Calculated properties

formula  space group  theory  remark  ΔH_mix relative to Cs2KIrBr6 (Fm-3m) and Rb2KIrBr6 (Fm-3m) [meV/atom]
CsRbKIrBr6  No. 216  MS-PBEl  doubtful: the cell and its end members may not have kept one structure  0.473